| Crystal | Symmetry | Functional | E_f [eV atom⁻¹] |
|---|---|---|---|
| rhombohedral ordered SrIn0.5Ga1.5O4 | R-3m, #166 | DFT (PBEsol) | -2.07 |
| monoclinic Y6SiC2I6 | C2/m, #12 | r2SCAN+D3(BJ) | -1.41 |